Simulation summary

reaction TiCpCl3(g) + 2 SiCl4(g) + 8 H2(g) → TiSi2(s) + 5/2 C2H4(g) + 11 HCl(g) by ωB97M-V with measured sublimation enthalpies and rev-vdW-DF2's formation energy of the solid (remark: this method missed its lab check) => enthalpy change of the reaction at 298 K 8.30 eV
(0001) face of beta-Si3N4 carrying 6.0 NH2 sites and 6.0 NH sites per nm², band of the antisymmetric Si-N stretch of NH bonded to two Si (one mode per cell) at the reacting site after the step N-H* + SiMe2(NMe2)2 → N-SiMe(NMe2)2* + CH4, lateral cell size 1.5 nm² by PBEsol (remark: not checked against measurements; the product may have lower forms) => per-cell infrared absorption intensity for light polarized normal to the surface 23 km/mol